First-principles data

YMg15 (space group P-6m2)
functional: DFT (r2SCAN)
imaginary part of the interband dielectric function at 0.5 eV: 190
imaginary part of the interband dielectric function at 0.75 eV: 125
imaginary part of the interband dielectric function at 1 eV: 68
imaginary part of the interband dielectric function at 1.25 eV: 41
imaginary part of the interband dielectric function at 1.5 eV: 24
imaginary part of the interband dielectric function at 2 eV: 12

Y2CuSe (space group Cmcm, no. 63)
functional: DFT (r2SCAN)
imaginary part of the interband dielectric function at 0.5 eV: 59
imaginary part of the interband dielectric function at 0.75 eV: 36
imaginary part of the interband dielectric function at 1 eV: 31
imaginary part of the interband dielectric function at 1.25 eV: 26
imaginary part of the interband dielectric function at 1.5 eV: 13
imaginary part of the interband dielectric function at 2 eV: 6.7

CaCu9Sn2 (space group P4/mbm, no. 127)
functional: DFT (r2SCAN)
L* value: 85
a* value: -2
yellowness (b*): 4
C* value in CIELAB color space: 4

Li4ScPu3Se8 (space group R-3m)
functional: DFT (r2SCAN)
formation enthalpy: -1.77 eV atom⁻¹

Cs2Na2ZnAs2 (space group R-3m, no. 166)
functional: r2SCAN+rVV10
n(As 4p) per atom summed over filled states: 4.7
As 4p-band center vs. VBM (occupied states): -0.95 eV

Ca2IrPt3Ge4 (space group P-4m2)
functional: DFT (r2SCAN)
DOS at the Fermi level: 0.31 per eV per atom

C10H14N8O5 (space group Pmmn)
functional: DFT (r2SCAN)
r2SCAN Eg w/o SOC: 5.26 eV

ordered Cs0.5Rb0.5Cl3 (space group P2/m, no. 10)
functional: hybrid DFT (HSE06)
calculated Eg^dir: 3.82 eV
calculated fundamental gap including spin–orbit effects: 3.73 eV

Rb4FeS4 (space group P42/nmc, no. 137)
functional: r2SCAN+rVV10
dNN(Fe–S): 2.20 Å
dNN(Rb–S): 3.34 Å

La2ScRh4Ga3 (space group P-4m2, no. 115)
functional: DFT (r2SCAN)
free-carrier plasma energy without interband screening: 3.11 eV
lowest of the three principal unscreened plasma energies: 3.00 eV
lowest bulk plasmon energy: 13.00 eV
opaque-surface solar absorptance α_sol: 45 %
luminous transmittance of a 10 nm thick film: 23 %
width of the photon-energy range with hyperbolic dispersion: 0.00 eV

Ni4InSb12 (space group Im-3)
functional: DFT (r2SCAN)
N(EF) with SOC: 0.54 per eV per atom

Ta2RuPdSn2 (space group I-42d, no. 122)
functional: DFT (r2SCAN)
energy separation between the two highest valence bands: 0.00 eV

SrCl2·6H2O (space group P321, no. 150)
functional: r2SCAN+rVV10
linear pressure coefficient of Eg: 116 meV/GPa
calculated V(dE_g/dV): -2.84 eV
calculated rate of change of the minimum vertical gap with the natural logarithm of volume: -2.84 eV
bulk modulus −V(∂P/∂V): 24.6 GPa

PtPS (space group Pbcn, no. 60)
functional: r2SCAN+rVV10
density of states effective mass of holes: 2.9 m0
valence band effective density of states Nv at 300 K: 1.2e+20 per cm³
energy separation between the two highest valence bands: 0.00 eV

Ti2CTe (space group R3m, no. 160)
functional: DFT (r2SCAN)
EFG Vzz (C): 0.19 ×10²¹ V/m²
(Vxx − Vyy)/Vzz at the C site: 0.00
EFG Vzz (Te): 3.15 ×10²¹ V/m²
(Vxx − Vyy)/Vzz at the Te site: 0.00

Y2Fe6Co6P7 (space group P-6, no. 174)
functional: DFT (r2SCAN)
C11: 296 GPa
C12: 86.7 GPa
C13: 111 GPa
C33: 297 GPa
C44: 129 GPa

PrNi4Cd (space group F-43m, no. 216)
functional: DFT (r2SCAN)
free-carrier plasma energy without interband screening: 3.13 eV
lowest bulk plasmon energy: 11.64 eV
plasmonic FOM (−Re ε/Im ε) at 633 nm: 0.44
opaque-surface solar absorptance α_sol: 39 %
luminous transmittance of a 10 nm thick film: 27 %
mean imaginary part of the interband dielectric function from 800 to 2500 nm: 48

La3Rh2B2N3 (space group I4/mmm, no. 139)
functional: DFT (r2SCAN)
cell volume per atom: 15.0 A^3/atom

Mn4CoRu (space group Cmmm, no. 65)
functional: r2SCAN + spin-orbit coupling
cobalt orbital moment m_orb for S ∥ a: 0.055 μ_B
ruthenium orbital moment m_orb for S ∥ a: 0.013 μ_B
μ_orb of Co (spins ∥ c): 0.055 μ_B
μ_orb of Ru (spins ∥ c): 0.004 μ_B

CsCrUO6(OH)·H2O (space group P21/c, no. 14)
functional: DFT (r2SCAN)
dNN(O–H): 0.97 Å
dNN(Cr–O): 1.60 Å
dNN(U–O): 1.79 Å
dNN(Cs–O): 3.07 Å

Gd2Fe12P7 (space group Pm, no. 6)
functional: DFT (r2SCAN)
C11: 216 GPa
C12: 106 GPa
C13: 70.7 GPa
C22: 193 GPa
C23: 63.8 GPa
C33: 219 GPa

LaCu2ZnGa (space group I-4m2, no. 119)
functional: DFT (r2SCAN)
absorption cross section per unit volume of a small sphere in water from 400 to 700 nm: 24 μm²/μm³
absorption cross section per unit volume of a small sphere in water from 700 to 1350 nm: 4.1 μm²/μm³

Na9CeSi4S12 (space group C2)
functional: DFT (r2SCAN)
electron effective mass for density of states calculations: 28 m0
effective density of states in the conduction band at 300 K: 3.8e+21 per cm³
energy offset of the next same-spin conduction band: 0.00 eV
density of states effective mass of holes: 17 m0
valence band effective density of states Nv at 300 K: 1.7e+21 per cm³
splitting between the top valence band and the next same-spin band: 0.90 eV

TiNiP (space group Pnma, no. 62)
functional: DFT (r2SCAN)
unscreened plasma frequency: 2.16 eV
square root of the mean-square Fermi velocity: 1.88 ×10⁵ m/s
ρ0λ product: 21.0 ×10⁻¹⁶ Ω m²
minimum plasma frequency: 1.81 eV
maximum plasma frequency: 2.51 eV
resistivity–mean free path product along the best axis: 15.5 ×10⁻¹⁶ Ω m²